We ran HSE06 on r2SCAN geometries on an O atom (bonded to 1 Ga and 3 Zn at 1.82 to 2.13 Å) in amorphous gallium zinc oxide with an atomic Ga:Zn ratio of 1:1 (defect-free, melt-quenched sample 6) (remark: such values missed their lab check; a learned potential made the glass) and found that its C_Q(¹⁷O) is 3.24 MHz.
When an O atom (bonded to 1 In and 3 Zn; to 1 In and 2 Zn without the defect; 2.74 Å from the defect) at an O vacancy (charge 0; the missing O was bonded to 4 Zn; nearest metals Zn at 1.6 Å, Zn at 1.8 Å, Zn at 1.9 Å, Zn at 2.1 Å and Zn at 3.5 Å) in amorphous indium zinc oxide with an atomic In:Zn ratio of 1:3 is calculated with HSE06 on r2SCAN geometries (remark: such values missed their lab check; a learned potential made the glass), the C_Q(¹⁷O) is 5.35 MHz.
When an O atom (bonded to 3 In; 3.82 Å from the defect) at interstitial H (charge +1; as a hydroxyl; nearest metals Zn at 2.4 Å, In at 2.6 Å, In at 2.7 Å, In at 2.8 Å and In at 3.4 Å) in amorphous multicomponent oxide with In, Ga and Zn cations in a mole ratio of 3:1:1 is calculated with DFT-r2SCAN (remark: such values missed their lab check; a learned potential made the glass), the C_Q(¹⁷O) is 5.67 MHz and the quadrupole asymmetry parameter η is 0.17.
When an O atom (bonded to 1 In and 2 Ga; 3.63 Å from the defect) at an O vacancy holding one H (charge -1; as H on metal; the missing O was bonded to 1 In, 1 Ga and 1 Zn; nearest metals Ga at 1.6 Å, In at 1.9 Å, Zn at 1.9 Å, Ga at 3.2 Å and In at 3.5 Å) in amorphous InGaZnO4 generated with a cooling rate of 3 K/ps is calculated with HSE06 on r2SCAN geometries (remark: such values missed their lab check; a learned potential made the glass; metals trap two of the electrons, and in HSE06 such forms are almost never as stable as charge +1; includes a lasting rearrangement of the glass), the C_Q(¹⁷O) is 5.95 MHz.
We ran DFT-r2SCAN on an O atom (bonded to 1 In and 2 Ga; 2.60 Å from the defect) at an O vacancy holding one H (charge +1; as H on metal; the missing O was bonded to 2 In and 2 Ga; nearest metals Ga at 1.9 Å, Ga at 2.2 Å, In at 2.4 Å, In at 2.4 Å and Zn at 3.5 Å) in amorphous multicomponent oxide with In, Ga and Zn cations in a mole ratio of 2:3:1 (remark: such values missed their lab check; a learned potential made the glass) and found that its C_Q(¹⁷O) is 4.19 MHz and its quadrupole asymmetry parameter η is 0.52.
When an O atom (bonded to 1 In and 2 Ga; 2.92 Å from the defect) at an O vacancy holding one H (charge -1; as H on metal; the missing O was bonded to 4 Ga; nearest metals Ga at 1.4 Å, Ga at 1.8 Å, Ga at 2.3 Å, Ga at 2.5 Å and Ga at 3.3 Å) in amorphous indium gallium oxide with an atomic In:Ga ratio of 1:5 is calculated with HSE06 on r2SCAN geometries (remark: such values missed their lab check; a learned potential made the glass; it may ionize in a larger cell; metals trap two of the electrons, and in HSE06 such forms are almost never as stable as charge +1), the C_Q(¹⁷O) is 6.09 MHz.
We ran HSE06 on r2SCAN geometries on an O atom (bonded to 1 In and 2 Ga; 2.99 Å from the defect) at interstitial H (charge -1; as H on metal; nearest metals Ga at 1.5 Å, Ga at 2.8 Å, Ga at 3.0 Å, Ga at 3.3 Å and In at 3.4 Å) in amorphous indium gallium oxide with an atomic In:Ga ratio of 1:2 (remark: such values missed their lab check; a learned potential made the glass; usually not the lowest form at this charge) and found that its C_Q(¹⁷O) is 5.90 MHz.
When an O atom (bonded to 1 Ga and 2 Zn at 1.85 to 1.99 Å) in amorphous multicomponent oxide with In, Ga and Zn cations in a mole ratio of 1:1:4 (defect-free, melt-quenched sample 6) is calculated with HSE06 on r2SCAN geometries (remark: such values missed their lab check; a learned potential made the glass; the sign means little, as η is near 1), the C_Q(¹⁷O) is 3.52 MHz.